First-principles data

rock-salt yttrium nitride (space group Fm-3m, #225), +1.6% strain along [110], no Poisson relaxation by DFT (PBE) → frequency of the lowest Γ-point optical mode (negative values denote imaginary frequencies) 141.3 cm^-1